Calculated properties

Q: What does hybrid DFT (HSE06) give for a (101)-oriented surface of tetragonal SrNi2Ge2 [No. 139] (7.6 Å film) (remark: doubtful: it includes the strain energy of another functional's geometry)?
A: The surface energy γ is 0.96 J/m2.

Task: estimate the DFT (PBEsol) result for a (010)-oriented surface of orthorhombic ordered CdS0.5Te0.5 [No. 26] (15.0 Å film).
Answer: surface energy γ 0.27 J/m2

Task: estimate the rev-vdW-DF2 result for the (001) surface of RbSrCl3 [Pnma] (7.6 Å film) (remark: doubtful: it includes the strain energy of another functional's geometry).
Answer: surface energy γ 0.33 J/m2

Task: estimate the SG4 result for a (11-20)-oriented surface of rhombohedral Ag6TeO6 [No. 148] (10.3 Å film) (remark: doubtful: it includes the strain energy of another functional's geometry).
Answer: surface energy γ 0.63 J/m2

Q: What does PET-OMat-S (machine-learned potential) give for a (110)-oriented surface of tetragonal V4Rh5 [No. 139] (11.3 Å film)?
A: The surface energy γ is 2.74 J/m2.

Q: What does DFT (r2SCAN) give for a (100)-oriented surface of tetragonal WVO4 [No. 113] (9.4 Å film)?
A: The surface energy γ is 1.27 J/m2.

Task: estimate the hybrid DFT (HSE06) result for a (001)-oriented surface of orthorhombic MgNiO3 [No. 62] (9.7 Å film) (remark: doubtful: it includes the strain energy of another functional's geometry).
Answer: surface energy γ 1.52 J/m2

Task: estimate the rSCAN result for a (100)-oriented surface of orthorhombic SrS3 [No. 41] (13.5 Å film) (remark: doubtful: it includes the strain energy of another functional's geometry).
Answer: surface energy γ 0.33 J/m2

Task: estimate the PET-OMAD-S (machine-learned potential) result for the (010) surface of Ag5Cu [Amm2] (5.6 Å film).
Answer: surface energy γ 1.22 J/m2

Q: What does PET-OMAD-S+D3(BJ) (machine-learned potential) give for a (100)-oriented surface of tetragonal Sr2TeH2 [No. 139] (12.3 Å film)?
A: The surface energy γ is 1.18 J/m2.

Task: estimate the hybrid DFT (HSE06) result for a (101)-oriented surface of tetragonal Y2SiS [No. 141] (10.1 Å film) (remark: doubtful: it includes the strain energy of another functional's geometry).
Answer: surface energy γ 1.29 J/m2

Q: What does r²SCAN+SOC give for the (11-20) surface of FrRuF6 [R-3m] (4.1 Å film) (remark: doubtful: it includes the strain energy of another functional's geometry)?
A: The surface energy γ is 0.10 J/m2.

Q: What does BLYP give for the (10-10) surface of Hf6NiSe2 [P-62m] (19.0 Å film) (remark: doubtful: it includes the strain energy of another functional's geometry)?
A: The surface energy γ is 0.70 J/m2.

Task: estimate the BLYP result for a (100)-oriented surface of monoclinic SrTcO3 [No. 12] (18.2 Å film) (remark: doubtful: it includes the strain energy of another functional's geometry).
Answer: surface energy γ 0.34 J/m2

Q: What does hybrid DFT (HSE06) give for the (0001) surface of V2Mo2Al3 [R-3m] (6.1 Å film) (remark: doubtful: it includes the strain energy of another functional's geometry)?
A: The surface energy γ is 2.32 J/m2.

Task: estimate the PET-OMat-S (machine-learned potential) result for a (001)-oriented surface of orthorhombic Sc3GeS2 [No. 71] (16.7 Å film).
Answer: surface energy γ 0.95 J/m2

Q: What does DFT (PBEsol) give for a (001)-oriented surface of tetragonal HgP2 [No. 96] (19.6 Å film)?
A: The surface energy γ is 0.40 J/m2.

Q: What does r²SCAN+D3(BJ)-ATM give for the (111) surface of Sc6Sn2N [Fm-3m] (10.3 Å film)?
A: The surface energy γ is 1.34 J/m2.

Task: estimate the rev-vdW-DF2 result for the (11-20) surface of Au2Sb [P63/mmc] (10.4 Å film) (remark: doubtful: it includes the strain energy of another functional's geometry).
Answer: surface energy γ 0.92 J/m2

Q: What does HISS give for a (11-20)-oriented surface of hexagonal Co3NiCu2 [No. 187] (3.7 Å film) (remark: doubtful: it includes the strain energy of another functional's geometry)?
A: The surface energy γ is 1.29 J/m2.

Q: What does HISS give for a (001)-oriented surface of orthorhombic Sc3GeTe2 [No. 70] (12.0 Å film) (remark: doubtful: it includes the strain energy of another functional's geometry)?
A: The surface energy γ is 1.46 J/m2.

Task: estimate the MS-B86bl result for a (100)-oriented surface of tetragonal TiV3 [No. 129] (8.9 Å film) (remark: doubtful: it includes the strain energy of another functional's geometry).
Answer: surface energy γ 2.29 J/m2

Q: What does PET-OMat-S (machine-learned potential) give for a (11-20)-oriented surface of trigonal YAgS2 [No. 156] (6.0 Å film)?
A: The surface energy γ is 0.57 J/m2.

Task: estimate the r²SCAN+SOC result for a (110)-oriented surface of cubic Sr2P [No. 227] (11.0 Å film) (remark: doubtful: it includes the strain energy of another functional's geometry).
Answer: surface energy γ 0.68 J/m2